First-principles data

inverse Heusler Fe2CoSi (space group F-43m, cubic), (331) surface / DFT-PBEsol / γ_surf 2.80 J m-2
hexagonal Zr4TlC3 (space group P63/mmc, hexagonal), (0001) surface / DFT-r2SCAN / γ_surf 1.69 J m-2
orthorhombic LaNi2Al5 (space group Immm, orthorhombic), (001) surface, non-spin-polarized / DFT-r2SCAN / γ_surf 1.57 J m-2
monoclinic Cs16Hg7BeI8Br24 (space group Cm, monoclinic), (100) surface / DFT-r2SCAN / γ_surf 0.09 J m-2
hexagonal Ta4Cu3 (space group P6/mmm, hexagonal), (11-21) surface / DFT-r2SCAN / γ_surf 2.52 J m-2
monoclinic Ba3PdCd3 (space group C2/m, monoclinic), (100) surface / DFT-r2SCAN / γ_surf 0.51 J m-2
tetragonal BaTaO2N (space group P4/mmm, tetragonal), (201) surface / r2SCAN+rVV10 / γ_surf 1.27 J m-2
D0a NbNi3, (100) surface, non-spin-polarized / DFT-r2SCAN / γ_surf 2.38 J m-2
orthorhombic Rb2Se2S (space group Cmc21, orthorhombic), (112) surface / r2SCAN+rVV10 / γ_surf 0.29 J m-2
monoclinic Sb3AsTe6 (space group P21/m, monoclinic), (001) surface / r2SCAN+D4 / γ_surf 0.19 J m-2
Sc5Pd2Ga5 (space group Immm), (103) surface / DFT-PBEsol / γ_surf 1.49 J m-2
tetragonal BaTi2As2O (space group P4/mmm, tetragonal), (102) surface / DFT (LDA) / γ_surf 1.06 J m-2
tetragonal Ba3InN (space group P4/mbm, tetragonal), (101) surface / DFT-r2SCAN / γ_surf 0.31 J m-2
hexagonal Y3Rh2In3 (space group P-62m, hexagonal), (21-31) surface / DFT-r2SCAN / γ_surf 1.18 J m-2
Th2Cu2Sn (space group P4/mbm), (110) surface / DFT-r2SCAN / γ_surf 1.27 J m-2
orthorhombic Mg5Al2 (space group Ibam, orthorhombic), (112) surface / DFT-r2SCAN / γ_surf 0.76 J m-2
monoclinic Zn16PbSi16Sb31 (space group C2, monoclinic), (111) surface / DFT-r2SCAN / γ_surf 0.66 J m-2
tetragonal KCuSn3 (space group I4mm, tetragonal), (103) surface / DFT-r2SCAN / γ_surf 0.47 J m-2
Er3GaS6 (space group Pnnm), (110) surface / DFT-r2SCAN (remark: perhaps lowered by a distortion) / γ_surf 0.70 J m-2
cubic Mn3InN (space group Pm-3m, cubic), (100) surface / DFT-PBEsol / γ_surf 1.67 J m-2
MgGa2S4 (space group Imma), (011) surface / DFT-r2SCAN (remark: may be polar) / γ_surf 0.99 J m-2
orthorhombic KNaBi2Ti4O12 (space group Amm2, orthorhombic), (110) surface / DFT-r2SCAN (remark: perhaps lowered by a distortion) / γ_surf 1.02 J m-2
Mn4Fe3Al (space group Cm), (112) surface / DFT-r2SCAN / γ_surf 1.87 J m-2
orthorhombic SrB4O7 (space group Pmn21, orthorhombic), (010) surface / DFT-r2SCAN / γ_surf 0.91 J m-2